Simulation summary

Q: What does LDA give for B2 LuZn?
A: The average DOS within approximately ±0.2 eV of the Fermi level is 0.905 states/eV per atom, the mean magnitude of the group velocity on the Fermi surface is 3.625 10⁵ m/s, the arithmetic mean of the Voigt and Reuss shear moduli is 42.19 GPa, the polycrystalline Young's modulus (Hill) is 108.2 GPa, the elastic constant C11 is 115.5 GPa and the elastic constant C12 is 66.59 GPa.

Task: estimate the r²SCAN result for LaAuGa6 (P4/mmm) (external pressure of 20 GPa).
Answer: average DOS within approximately ±0.2 eV of the Fermi level 0.236 states/eV per atom

Q: What does HSE06 give for HfGe2 (Fddd) (constrained to the TiGe2 lattice)?
A: The average DOS within approximately ±0.2 eV of the Fermi level is 0.249 states/eV per atom.

Task: estimate the r2SCAN+D3(BJ)-ATM result for Mo2RuCu (P4mm).
Answer: average DOS within approximately ±0.2 eV of the Fermi level 0.936 states/eV per atom and mean magnitude of the group velocity on the Fermi surface 2.724 10⁵ m/s

Q: What does LDA give for CaNi2Si2N (I4/mmm)?
A: The average DOS within approximately ±0.2 eV of the Fermi level is 0.311 states/eV per atom.

Task: estimate the PBEsol result for ZrNbGaC (P63mc).
Answer: average DOS within approximately ±0.2 eV of the Fermi level 0.295 states/eV per atom

Q: What does HSE06 give for LaRhNiZn (R3m)?
A: The average DOS within approximately ±0.2 eV of the Fermi level is 0.450 states/eV per atom and the mean magnitude of the group velocity on the Fermi surface is 5.269 10⁵ m/s.

Q: What does HSEsol+SOC give for Ti3MoC2As2 (P3m1)?
A: The average DOS within approximately ±0.2 eV of the Fermi level is 0.189 states/eV per atom.

Measurements on unstrained MnSe2 (pyrite, Pa-3) find an ordered moment of 5 μB (for Mn).
Q: What does r²SCAN give for 1T-MnSe2 (P-3m1) (+2.25% biaxial strain in the (0001) plane)?
A: The average DOS within approximately ±0.2 eV of the Fermi level is 0.275 states/eV per atom, the mean magnitude of the group velocity on the Fermi surface is 4.939 10⁵ m/s, the spin polarization ratio near the Fermi energy is 76.86 % and the maximum atom-resolved spin moment is 3.514 μ_B.

Q: What does r2SCAN+SOC give for Cu2HgSnSTe3 (Cm) (external pressure of 1.5 GPa)?
A: The average DOS within approximately ±0.2 eV of the Fermi level is 0.042 states/eV per atom.

Q: What does OFR2 give for La2PtAu (R-3m)?
A: The average DOS within approximately ±0.2 eV of the Fermi level is 0.613 states/eV per atom and the mean magnitude of the group velocity on the Fermi surface is 4.749 10⁵ m/s.

Task: estimate the HSE06 result for Hf2Cr3Mn (R-3m) (ε_[11-20] = +2.4%, uniaxial).
Answer: average DOS within approximately ±0.2 eV of the Fermi level 0.417 states/eV per atom, strain energy 3.247 meV per atom and uniaxial tensile stress (negative in compression) 3.542 GPa